Calculated properties

crystal	space group	functional	density of states effective mass for electrons [m_e]	effective density of states in the conduction band at 300 K [cm^-3]	energy distance from the lowest conduction band to the next [eV]	effective mass of a hole (m*h) [m_e]	valence band DOS mass [m_e]	effective density of states at the valence band edge at 300 K [cm^-3]
RbCeON	R3m, no. 160	r²SCAN	14	1.3e+21	0.20	3.7	13	1.2e+21